- hexagonal intermetallic Ti₂Al (space group P6₃/mmc): HSE06 density of states within about 0.2 eV of the Fermi energy 0.713 states/eV per atom
- orthorhombic BaGa₂Se₂Te₂ (space group Cccm): r2SCAN lowest zone-center optical phonon frequency (negative if imaginary) 29.29 cm-1, relative permittivity ε_r (electronic contribution, averaged over directions) 6.269, orientationally averaged refractive index in the long-wavelength limit 2.504